Computed values

According to PBEsol, AlCuAg in Imm2, No. 44 (+1% uniaxial strain along [001]) has a computed band gap of 0.00 eV.
At the r²SCAN level, CuMgSSe in P3m1, No. 156 shows a computed band gap of 0.00 eV.
According to PBE, beta-sodium disulfide in P63/mmc, No. 194 (+1% uniaxial strain along [0001]) has a computed band gap of 1.21 eV.
According to PBE, C15 LuRh2 in Fd-3m has a computed band gap of 0.00 eV. Experiment gives it a band gap of 0 eV (Laves, a metal, no gap).